Calculated properties

intermediate of the gas-phase ligand exchange Cu(hfac)(vtms) + BH3 → CuH(vtms) + BH2OC(CF3)(CHC(CF3)(O)), singlet, with both the old and the new bonds; hfac: hexafluoroacetylacetonate, vtms: vinyltrimethylsilane, SiC5H12
functional: ωB97X-D3(BJ)
Cu-O distance (bond that the reaction breaks): 2.08 Å
Cu-O Mayer bond order (bond that the reaction breaks): 0.28
B-H distance (bond that the reaction breaks): 1.27 Å
B-H Mayer bond order (bond that the reaction breaks): 0.63
Cu-H distance (bond that the reaction forms): 1.74 Å
Cu-H Mayer bond order (bond that the reaction forms): 0.33

intermediate of the gas-phase ligand exchange Cu(acac)2 + Al(C2H5)3 → Cu(C2H5)(acac) + Al(C2H5)2(acac), doublet, with both the old and the new bonds; acac: acetylacetonate
functional: ωB97X-D3(BJ)
Cu-O distance (bond that the reaction breaks): 2.00 Å
Cu-O Mayer bond order (bond that the reaction breaks): 0.60
Al-C distance (bond that the reaction breaks): 2.13 Å
Al-C Mayer bond order (bond that the reaction breaks): 0.56
Cu-C distance (bond that the reaction forms): 2.15 Å
Cu-C Mayer bond order (bond that the reaction forms): 0.57